DFT results

slab model of the monoclinic HfO2 (010) surface (P21/c, free-standing, 2 cation layers), without adsorbed species; r²SCAN+rVV10 (remark: not checked against measurements; it may have no barrier to the lower form; only metastable); tensile surface stress along the 5.09 Å in-plane lattice vector (compression negative) -5.06 N/m; surface stress τ transverse to the 5.09 Å unit-cell edge (τ > 0 tensile) -0.05 N/m; magnitude of the surface shear stress along the 5.09 Å cell edge 1.02 N/m
gaseous AlMe(NMe2)2, name: bis(dimethylamido)(methyl)aluminium; PBE0-D3(BJ)//ωB97X-D3(BJ) (remark: not checked against measurements; the ion is at best metastable); EA_ad -0.12 eV; anion vertical detachment energy 0.72 eV
amorphous indium gallium zinc oxide with an atomic ratio of In:Ga:Zn = 2:1:2, O atom (bonded to 2 In and 1 Zn at 1.99 to 2.14 Å), defect-free, melt-quenched sample 4; r²SCAN with semicore states (remark: such values missed their lab check; a learned potential made the glass; the sign means little, as η is near 1); C_Q(¹⁷O) -5.36 MHz
wurtzite GaN [P63mc], Re atom occupying a Ga lattice site, total spin moment of 2 μB in the +2 charge state and 1 μB in the +1 charge state; DFT (r2SCAN) (remark: such energies were too low in their lab check); vertical luminescence energy for conduction-band electron capture, initial defect charge +2 0.25 eV; vertical photoionization energy for electron emission from charge state +1 1.28 eV; vertical PL energy, valence band hole captured by the defect at q = +1 1.09 eV; vertical excitation energy from the VBM to the defect level, initial charge state +2 2.12 eV